Simulation summary

[rev-vdW-DF2] step in which adsorbed Al(CH3)3 and adsorbed ScI3 react to give adsorbed Al(CH3)3I and adsorbed ScI2 on Al/Sc-terminated Al3Sc(111) (remark: this method missed its lab check; the saddle is only one stage's, and another may be higher; DFT didn't follow the whole path; the top lies below the separated reactants or products): E_a relative to separately adsorbed reactants = 0.76 eV
[r2SCAN with HSE06 band edges + a polaron self-interaction correction] rhombohedral BaTiO3 (space group R3m), Al on Ti's site (remark: a charge may not be stable; such peaks were too low in GaN; this method missed its lab check on levels): peak emission energy E_em for electron capture at charge 0 (if radiative) = 2.01 eV
[DFT (r2SCAN)] rhombohedral ZnInGaO4 (space group R3m, rhombohedral), sodium atom occupying a zinc lattice site, ordered cell, defect charge -1: Na off-centering distance d_off = 0.05 Å
[r2SCAN+rVV10] glassy AlF3, ligand transfer F* + SiCl4 → Cl* + SiFCl3, which hands Cl to a top Al atom (originally bonded to 5 F), surface area of 1.39 nm² per cell (remark: not checked against measurements; one site of one small amorphous model): adsorption energy before reaction (negative if bound) = -0.74 eV, ΔE_rxn (separated reactants → separated products) = -0.22 eV, energy of the adsorbed product state with respect to the separated reactants = -0.66 eV, product desorption energy = 0.45 eV
[r2SCAN+rVV10] amorphous SiO2 with 4.1 OH/nm², (cyclopentadienyl)tris(dimethylamido)hafnium adsorbed on a full inhibitor layer of butyl(dimethylamino)dimethylsilane (bound by SiMe2(nBu)(NMe2) + H* → SiC6H15* + C2H7N; 2.1 per nm²), less one molecule per cell,, A = 1.45 nm² per cell (remark: one patch of a glass that a learned potential made; the slab has a lower form): d_min(N_molecule–H_surface) = 1.65 Å, Hf height of the precursor above the pristine layer's top heavy atom = -1.0 Å, adsorbate net charge from Bader analysis = 0.09 e
[scalar-relativistic r2SCAN] chromium–nickel neutral-atom pair in isolation, unrestricted formalism, lowest electronic state obtained (remark: spin-contaminated, so the true ground state's may differ): excess of α over β electrons at an interatomic distance of 1.8 Å = 4, excess of α over β electrons at an interatomic distance of 2 Å = 4
[DFT (r2SCAN)] amorphous multicomponent oxide with In, Ga and Zn cations in a mole ratio of 1:3:2, In atom (bonded to 5 O; 3.57 Å from the defect) at an O vacancy holding one H (charge -1; as H on metal; the missing O was bonded to 2 Ga and 1 Zn; nearest metals Zn at 1.9 Å, Ga at 2.0 Å, Ga at 2.7 Å, Ga at 3.2 Å and In at 3.4 Å) (remark: not checked against measurements; a learned potential made the glass; metals trap two of the electrons, and in HSE06 such forms are almost never as stable as charge +1; without the cell's charged background, about 0.2 eV higher per unit of positive charge; with the core hole its sign may differ): initial-state contribution to the In 1s binding energy shift from the average over In atoms in the defect-free film = -0.03 eV, change in the atom's initial-state In 1s binding energy on introducing the defect = -0.13 eV
[ωB97M-V//ωB97X-D3(BJ)] gaseous TaCl3I⁻, triplet, anion of: trichloroiodotantalum (remark: the singlet is spin-contaminated, so the true gap is probably about twice this): ΔE_elec(singlet − triplet) = 0.27 eV